DFT results

According to LDA, tetragonal Ag₄F₂Se in I4/mmm has a theoretical smallest direct gap of 1.840 eV.

At the PBEsol level, MgLa2SiSe6 in R-3 shows a volume of 23.6 Å³ per atom.

At the CHGNet 0.3.0 (machine-learned potential) level, orthorhombic InSbO₄ (indium antimonate) in Cmmm shows a shear modulus (Hill average) of 52.02 GPa, a Young's modulus (Hill average) of 138.5 GPa, a Poisson's ratio (Hill average) of 0.331, a longitudinal speed of sound in a polycrystal of 5.643 km/s, a transverse speed of sound in a polycrystal of 2.834 km/s and an elastic Debye temperature of 404.1 K.

At the PET-OMat-S (machine-learned potential) level, cubic Sr-Zn compound SrZn₅ in F4̄3m (in the SrAg₅ lattice) shows an elastic constant C11 of 7.50 GPa, an elastic constant C12 of 33.27 GPa and an elastic constant C44 of -24.66 GPa.

According to r²SCAN, trigonal Co₃CuInSb (cobalt copper indium antimonide) in P3m1 has a theoretical band gap of 0.00 eV.

According to r²SCAN, InScGe2O7 in C2 (C2 order with 33% unlike pairs) has a density of 4.932 g/cm³, a mean distance to the nearest neighbour of 1.815 Å, a lattice constant a of 10.66 Å, a lattice constant b of 8.793 Å, a lattice constant c of 6.613 Å and a β of the conventional cell of 115.1 °.

At the PBEsol level, tetragonal Fe-Co-Mn compound Fe₉Co₂Mn in P4/mmm (remark: without LO-TO splitting) shows a highest zone-center phonon frequency of 334 cm⁻¹.

At the r²SCAN level, orthorhombic Sc₂TaNbO₈ (scandium tantalum niobium oxide) in Pnc2 (under biaxial strain of +2.4% in the (001) plane, other dimensions fixed) shows a hole mass (harmonic mean over directions) of 2.205 m_e and a mean in-plane stress, positive in tension of 10.48 GPa.

According to PBEsol, trigonal C₈NbSi₇ in P3m1 has a formation energy of -0.16 eV per atom.

According to HSE03, trigonal As₂CCu₆ in P3̄1m (under 10 GPa pressure) has a density of states within about 0.2 eV of the Fermi level of 0.099 states/eV per atom.

According to r²SCAN, trigonal Rb₂AgCrI₆ (rubidium silver chromium iodide) in P3̄m1 (ferromagnetic (101̄1) planes stacked antiferromagnetically) has a net magnetic moment of 0.00 μB per atom.

According to HSE06+D3, trigonal HfTi₂SnS₈ (hafnium titanium tin sulfide) in P3m1 (under 1 GPa pressure) has a theoretical smallest direct gap of 1.318 eV and a hole mass (harmonic mean over directions) of 0.291 m_e.

According to PBEsol, orthorhombic MnFe₃C₄ (manganese iron carbide) in Pmm2 has a density of states within about 0.2 eV of the Fermi level of 0.595 states/eV per atom.

According to PBEsol, rhombohedral Ti-Ir-Co compound Ti₂IrCo in R3̄m has an elastic Debye temperature of 320.6 K.

According to PBEsol, CsRbNaYCl6 in F-43m (-0.8% biaxial strain in the (001) plane) has a volume of 29.5 Å³ per atom.

According to PET-MAD-S 1.6 (machine-learned potential), orthorhombic Pb₃SeSn₂Te₄ in Imm2 has a formation energy of -0.45 eV per atom.

According to PBEsol, L12 AgCu3 in Pm-3m has a formation energy of 0.08 eV per atom.

According to PBEsol, orthorhombic DyPd₅Ge₂ (dysprosium palladium germanide) in Immm has a net magnetic moment of 0.58 μB per atom.

At the r²SCAN level, cubic Co₈Fe₄GaSi₃ (cobalt iron gallium silicide) in Pm3̄m shows a formation energy of -0.41 eV per atom.

At the PET-MAD-S 1.6 (machine-learned potential) level, cubic ordered VSi₀.₅Ge₀.₅ in Fm3̄m (under 12 GPa pressure) shows a volume of 12.6 Å³ per atom.

According to SevenNet-0+D3(BJ) (machine-learned potential), InSeF in C2/m has a volume of 20.3 Å³ per atom.

According to LDA (VWN), orthorhombic GeO₄Ru in Cmmm (remark: doubtful: the average over energy may be far from the value at the Fermi level itself, and can even change the other way) has a density of states within about 0.2 eV of the Fermi level of 0.601 states/eV per atom.

At the HSE06 level, AgCu2Ga5 in Cm shows a theoretical band gap of 0.00 eV.

According to PET-OMAD-S (machine-learned potential), Ag5Al4 in Immm has a lowest optical phonon at the zone centre (negative if imaginary) of 27.74 cm⁻¹.